Calculations on gaseous Co(CO)(NO)(SMe2)⁺ (doublet, cation of: carbonyl(dimethyl sulfide)(nitrosyl)cobalt) with ωB97X-D3(BJ) yield a Co Hirshfeld charge of 0.26 e, a CO ligand charge (Hirshfeld) of 0.19 e, a Hirshfeld charge on the nitrosyl ligand of 0.15 e, a Hirshfeld charge on the dimethyl sulfide ligand of 0.41 e, a Hirshfeld atomic spin population of cobalt of 1.81 and an unpaired spin population on the carbon monoxide ligand from Hirshfeld analysis of 0.00.
Calculations on gaseous CoMe⁺ (quartet, cation of: methylcobalt) with ωB97X-D3(BJ) yield a Co Hirshfeld charge of 0.89 e, a methyl ligand charge (Hirshfeld) of 0.11 e, a Hirshfeld atomic spin population of cobalt of 2.78 and a Hirshfeld-partitioned spin population of the methyl fragment of 0.22.
With ωB97X-D3(BJ), we obtain for gaseous Co(acac)3⁻ (quartet, anion of: tris(acetylacetonato)cobalt) a Co Hirshfeld charge of 0.39 e, a Hirshfeld charge on each acetylacetonato ligand of -0.46 e, a Hirshfeld atomic spin population of cobalt of 2.72 and a Hirshfeld spin population on each acetylacetonato ligand of 0.10.
Calculations on gaseous CoMe(CO)3⁻ (doublet, anion of: tricarbonyl(methyl)cobalt) with ωB97X-D3(BJ) yield a Co Hirshfeld charge of -0.09 e, a methyl ligand charge (Hirshfeld) of -0.35 e, a lowest carbonyl ligand Hirshfeld charge q(CO) of -0.20 e, a most positive Hirshfeld fragment charge of any coordinated CO of -0.15 e, a Hirshfeld atomic spin population of cobalt of 1.05 and a Hirshfeld-partitioned spin population of the methyl fragment of 0.03.
With ωB97X-D3(BJ), we obtain for gaseous Co(OMe) (name: methoxocobalt) (remark: a ground state's spin is unsure) a Co Hirshfeld charge of 0.30 e, a Hirshfeld fragment charge of CH3O of -0.30 e, a Hirshfeld atomic spin population of cobalt of 1.89 and a Hirshfeld spin population of the methoxide ligand of 0.11.
Calculations on gaseous CoF4⁺ (septet, cation of: cobalt tetrafluoride) with ωB97X-D3(BJ) (remark: a ground state's spin is unsure) yield a Co Hirshfeld charge of 0.86 e, a least positive Hirshfeld partial charge among the fluorine atoms of -0.04 e, a Hirshfeld charge of the most positive fluorine atom of 0.24 e, a Hirshfeld atomic spin population of cobalt of 3.33, a minimum Hirshfeld spin population on any F atom of 0.54 and a maximum Hirshfeld spin population ρs(F) of 1.04.
With ωB97X-D3(BJ), we obtain for gaseous Co(MeCp)2⁻ (triplet, anion of: bis(methylcyclopentadienyl)cobalt) a Co Hirshfeld charge of 0.09 e, a Hirshfeld charge on each methylcyclopentadienyl ligand of -0.54 e, a Hirshfeld atomic spin population of cobalt of 1.77 and a Hirshfeld spin population on each methylcyclopentadienyl ligand of 0.11.
Calculations on gaseous CoOF⁺ (quartet, cation of: fluorooxocobalt) with ωB97X-D3(BJ) (remark: a ground state's spin is unsure) yield a Co Hirshfeld charge of 1.08 e, an O Hirshfeld charge of 0.03 e, a F Hirshfeld charge of -0.11 e, a Hirshfeld atomic spin population of cobalt of 2.99, a Hirshfeld atomic spin population of oxygen of -0.34 and a Hirshfeld atomic spin population of fluorine of 0.35.
With ωB97X-D3(BJ), we obtain for gaseous Co(OAc) (name: (acetato)cobalt) a Co Hirshfeld charge of 0.34 e, a Hirshfeld charge on the acetato ligand of -0.34 e, a Hirshfeld atomic spin population of cobalt of 1.94 and a Hirshfeld spin population on the acetato ligand of 0.06.
Calculations on gaseous CoOBr⁻ (quartet, anion of: bromooxocobalt) with ωB97X-D3(BJ) yield a Co Hirshfeld charge of 0.02 e, an O Hirshfeld charge of -0.58 e, a Br Hirshfeld charge of -0.44 e, a Hirshfeld atomic spin population of cobalt of 2.39, a Hirshfeld atomic spin population of oxygen of 0.55 and a Hirshfeld atomic spin population of bromine of 0.06.
With ωB97X-D3(BJ), we obtain for gaseous CoF (name: cobalt monofluoride) (remark: a ground state's spin is unsure) a Co Hirshfeld charge of 0.35 e, a F Hirshfeld charge of -0.35 e, a Hirshfeld atomic spin population of cobalt of 1.91 and a Hirshfeld atomic spin population of fluorine of 0.09.
With ωB97X-D3(BJ), we obtain for gaseous Co(tmeda)⁺ (triplet, cation of: (tetramethylethylenediamine)cobalt) a Co Hirshfeld charge of 0.33 e, a Hirshfeld charge on the tetramethylethylenediamine ligand of 0.67 e, a Hirshfeld atomic spin population of cobalt of 1.93 and a Hirshfeld spin population on the tetramethylethylenediamine ligand of 0.07.